DFT results

Ge4Zn2O4BrCl3 [P1] | hybrid DFT (HSE06) (remark: doubtful: it includes the strain energy of another functional's geometry) | excess enthalpy over a mechanical mixture of C2/m Ge2ZnO2Cl2 and C2/m Ge2ZnO2Br2: 0.306 meV atom⁻¹